Calculated properties

Q: What does vdW-DF-cx give for the (010) facet of Ta<sub>2</sub>O<sub>5</sub> (Cmmm, No. 65) (13.1 Å thick film)?
A: The IP is 5.53 eV.

Q: What does RPBE give for the (11-20) facet of ZnSnN<sub>2</sub> (P3m1, No. 156) (6.8 Å thick film)?
A: The IP is 4.88 eV.

Q: What does LDA give for a two-dimensional (2D) nanosheet of PbSnS<sub>2</sub> (P2<sub>1</sub>/m, No. 11) (thickness of 3 layers) (remark: doubtful)?
A: The IP is 5.00 eV.

Task: estimate the GGA-PBEsol result for the (10-11) facet of Li<sub>2</sub>SnN<sub>2</sub> (P-3m1, No. 164) (10.0 Å thick film).
Answer: IP 3.05 eV